1. tetragonal Ca10CuAg (space group I4/mmm), -1.2% isotropic strain within the (110) plane: r2SCAN unit-cell parameter a 5.309 angstrom, c-axis lattice parameter 30.26 angstrom, density 2.229 g/cm^3, mean nearest-neighbour (NN) spacing 3.439 angstrom, shortest Ag–neighbor distance in the first coordination shell 3.159 angstrom, maximum first-shell Ag–neighbour separation r_max 3.159 angstrom
2. orthorhombic Al2SSe2 (space group Imm2): PBEsol K0 31 GPa
3. monoclinic TaNbAsN (space group Pc): PBEsol volume 16.0 Å^3/atom
4. triclinic CuAgS4O10 (space group P-1), cell parameters taken from CuAgSe4O10: rVV10 magnetization M 0.00 μ_B/atom